DFT results

- InGaZnO₄ (amorphous), 14 O atoms (those within 4 Å of the defect) at an O vacancy holding one H (charge -1; as H on metal; the missing O was bonded to 1 In, 1 Ga and 1 Zn; nearest metals In at 1.9 Å, Ga at 2.1 Å, Zn at 2.1 Å, Ga at 2.8 Å and Ga at 3.2 Å): DFT (r2SCAN) (remark: not checked against measurements; a learned potential made the glass; it may ionize in a larger cell; metals trap two of the electrons, and in HSE06 such forms are almost never as stable as charge +1; without the cell's charged background, about 0.2 eV higher per unit of positive charge) average initial-state O 1s core-level binding energy shift relative to the same atoms in the defect-free structure -0.04 eV